DFT results

With r2SCAN+rVV10, we obtain for an N atom (bonded to 2 N) of gaseous benzotriazole (isolated molecule) a smallest bond length d(N–N) of 1.29 angstrom and a maximum bond distance r_max(N–N) of 1.36 angstrom.